Calculated properties

When ScPdCuSi2 in I-4m2 is calculated with r²SCAN, the interband ε2 at 0.5 eV is 26, the interband ε2 at 0.75 eV is 38, the interband ε2 at 1 eV is 26, the interband ε2 at 1.25 eV is 20, the interband ε2 at 1.5 eV is 14 and the interband ε2 at 2 eV is 15.

We ran r²SCAN on YAu3In in Pmmn and found that its density of states at the Fermi level is 0.36 per eV per atom.

When In2GaI3 in Immm is calculated with r²SCAN+rVV10, the electron effective mass along c is 0.27 m_0, the conduction-band effective mass along a is 0.29 m_0 and the effective electron mass in the b direction is 0.32 m_0.

We ran r²SCAN on Sc3PtGa3 in C2/m and found that its E_f is -0.87 eV atom⁻¹.